Simulation summary

We ran r2SCAN on AgGaO2 (silver gallium oxide) (space group No. 156) (remark: doubtful) and found that its density of electronic states g(E) within roughly 0.4 eV on either side of the Fermi level is 0.120 states/eV per atom.
When MnLa2Sb4 (space group No. 115) is calculated with PBEsol, the density of electronic states g(E) within roughly 0.4 eV on either side of the Fermi level is 0.473 states/eV per atom and the largest local magnetic moment (spin contribution) is 3.173 μB.
When a neutral silicon-site vacancy (V_Si) in cubic silicon diphosphide (cell size N_atoms = 24) is calculated with PBEsol, the density of electronic states g(E) within roughly 0.4 eV on either side of the Fermi level is 0.313 states/eV per atom.
We ran PW91 on an aluminum dopant on a silicon site (Al_Si) in Ge2SiC (space group No. 156) (1 in every 9 substituted) and found that its density of electronic states g(E) within roughly 0.4 eV on either side of the Fermi level is 0.180 states/eV per atom.
When a zinc dopant on an aluminum site (Zn_Al) (4-fold site) in VAlC2 (space group No. 156) (doped with 25% zinc, biaxially strained by +2% in the ordered crystal's own (0001) plane) is calculated with PBEsol, the density of electronic states g(E) within roughly 0.4 eV on either side of the Fermi level is 0.375 states/eV per atom.
When a gallium dopant on a silicon site (Ga_Si) (site 5 of 5) in Si5C3Ge2 (space group No. 8) (20% Ga doping) is calculated with r2SCAN, the density of electronic states g(E) within roughly 0.4 eV on either side of the Fermi level is 0.097 states/eV per atom.
We ran LDA on a chlorine dopant on a sulfur site (Cl_S) (next to 3 Sn) in SnTiS2Te2 (space group No. 156) (1 in every 8 substituted) and found that its density of electronic states g(E) within roughly 0.4 eV on either side of the Fermi level is 0.489 states/eV per atom.
When a silicon dopant on an aluminum site (Si_Al) (site 1 of 2) in C14 zirconium dialuminide (1 in every 24 substituted) is calculated with PBEsol, the density of electronic states g(E) within roughly 0.4 eV on either side of the Fermi level is 0.370 states/eV per atom.